At the r²SCAN level, orthorhombic TiNbPd2Si2 (titanium niobium palladium silicide) [Pmn2_1, orthorhombic] (remark: doubtful: the average over energy may be far from the value at the Fermi level itself, and can even change the other way) shows an electronic DOS in a window of about ±0.4 eV centered on the Fermi energy of 0.533 states/eV per atom.
At the GGA-PBEsol level, tetragonal CsKRb2Ca4As4 [I4mm, tetragonal] shows a mean clamped-ion dielectric constant of 6.080, an energy at which optical absorption first reaches 10 per micrometre of 2.148 eV, a reflectance at 589 nm of 30.57 %, a RI at 589 nm of 3.415, an absorption index k at 589 nm of 0.425 and a RI at 193 nm of 1.121.
According to GGA-PBEsol, a Zn-for-Cu substitution (Zn(Cu)) in monoclinic MnCo2CuN (manganese cobalt copper nitride) [P2/m, monoclinic] (on 1 of 6 sublattice sites) has a lattice parameter a of 3.690 Å, a cell length b of 3.686 Å, a lattice parameter c of 3.714 Å, an average distance from the dopant site to its 12 nearest neighbors of 2.608 Å and a relative variation of the volume per atom of 0.094 %.
At the GGA-PBEsol level, the (100) surface of SrZn2AlSi [I4mm] (4.2 Å film) shows a work function of 3.53 eV.
According to HSE, a Nb-for-Mo substitution (Nb(Mo)) in a sheet of MoTe2 (molybdenum telluride) (on 1 of 12 sublattice sites) has a computed HOMO-LUMO gap of 0.000 eV.
At the HSE level, a neutral S interstitial in In6Se3S2 [C2/m] (33-atom cell) shows an electronic DOS in a window of about ±0.4 eV centered on the Fermi energy of 0.216 states/eV per atom.
According to PET-OMAD-S (machine-learned potential), monoclinic Ti3Cu2Al4 intermetallic [C2/m, monoclinic] has an E_f of -0.34 eV atom⁻¹.
At the r²SCAN level, a Si-for-P substitution (Si(P)) (next to 3 Al and 1 In) in triclinic InAl3P2As2 [P1, triclinic] (on 1 of 12 sublattice sites) shows a substitution energy of 2.40 eV.